Calculated properties

- weberite-type La₃TaO₇: GW (G₀W₀@r2SCAN) calculated least direct gap 5.97 eV, quasiparticle weight at valence top 0.76, quasiparticle weight at conduction bottom 0.80, calculated band gap with spin-orbit coupling 5.67 eV, calculated least direct gap with spin-orbit coupling 5.88 eV [experiment: band gap 4.6 eV (orthorhombic weberite)]
- V₆ZnAl₅ (Immm): r²SCAN elastic constant (C11) 189 GPa, elastic constant (C12) 65.3 GPa, elastic constant (C13) 64.9 GPa, elastic constant (C22) 221 GPa, elastic constant (C23) 108 GPa, elastic constant (C33) 174 GPa
- SrCa₂Ti₂O₇ (P4₂/mnm): r²SCAN quadrupole coupling size (Ca) 2.13 MHz, highest NQR line (Ca) 0.423 MHz, field gradient Vzz (Ti) -1.24 ×10²¹ V/m², field gradient's asymmetry (Ti) 0.91, quadrupole coupling size (Ti) 7.43 MHz, highest NQR line (Ti) 1.45 MHz
- Co(SO₄)F (P1̄): r2SCAN+U mean Bader charge (Co) 1.94 e, mean Bader charge (S) 4.11 e, mean Bader charge (O) -1.34 e, mean Bader charge (F) -0.69 e
- Ca₃Ce₂UAs₆ (C2/m): r2SCAN+rVV10 states at Fermi level with spin-orbit coupling 0.89 per eV per atom
- Y11Mn12C18 (I-43m): r²SCAN mean Bader charge (Y) 1.82 e, mean Bader charge (Mn) 0.53 e, mean Bader charge (C) -1.46 e
- ScHfSnC (P-3m1): r²SCAN formation energy -0.8 eV per atom
- ZnUF6 (C2/m): r2SCAN+U electron density of states mass 4.4 m_e, effective density of conduction states at 300 K 2.3e+20 per cm³, distance to the next conduction band of its spin 0.07 eV, distance to the conduction bottom of the other spin 0.77 eV, hole density of states mass 25 m_e, effective density of valence states at 300 K 3.1e+21 per cm³